Compound	Symmetry	System	Functional	Remark	Isotropic component of the ¹⁸³W hyperfine interaction [MHz]
monoclinic HfO2	P21/c	pair made of sulfur replacing oxygen and tungsten replacing hafnium, charge +1, spin 1/2, on the O site with 4 Hf at a mean 2.20 Å, about C1 symmetry, nucleus: W with 6 O at 1.86 to 2.37 Å and 1 S at 2.27 Å, part of the defect and with the most spin	PBEsol on HSE06 geometries	transition-metal guests' couplings missed their lab check; much of the isotropic part may be the PAW potential's error; the PAW potential made test molecules' isotropic parts too large; the orbital term is left out, and may be large; the isotropic part lacks core polarization	-107